First-principles data

crystal  system  functional  Hirshfeld spin population on the C atom  Hirshfeld spin population on the S atom
gaseous CF3SO3H⁻  doublet, in loosely held pieces, anion of: trifluoromethanesulfonic acid  ωB97X-D3(BJ)  0.66  0.06